interstitial O near the interface of SiO2 on 4H-SiC(11-20), 0.4 Å into the amorphous SiO2 from interface 2, bonded to 1 C + 2 Si at charge 0, bonded to 2 Si at charge -2
functional: hybrid DFT (HSE06)
remark: one site in one model; its rebonding leaves an atom further out short of a bond; its depth differs with its charge; this method missed its lab check
optical charge-transition level from charge -1 to -2, relative to the 4H-SiC VBM: 2.49 eV
reorganisation energy released in charge state -2 after vertical charge transition from -1: 0.54 eV
configuration coordinate displacement ΔQ for the -1/-2 transition: 2.4 amu^½ Å